DFT results

Ag4CrSn3Te8(11-20) (R-3m) by DFT (r2SCAN) → work function 4.79 eV
Zr3TaN2(112) (Cmcm) by DFT (r2SCAN) → work function 3.19 eV
Y2AcSe4(130) (Cmcm) by DFT (r2SCAN) → work function 2.54 eV
YTe3(010) (Cmcm) by r2SCAN+rVV10 → work function 4.97 eV